DFT results

YRhIn2 (Cmcm, No. 63) by DFT-PBEsol (remark: without LO-TO splitting) -> highest optical phonon frequency at Γ 184 cm⁻¹
Ge4Sn2S4TeSe (Cm) by DFT-PBEsol -> ρ 5.337 g/cc, nearest-neighbor distance averaged over all atoms 2.661 Å, cell parameter a 21.09 Å, lattice constant b 3.945 Å, unit cell dimension c 6.808 Å, angle β between the conventional lattice vectors a and c 108.6 °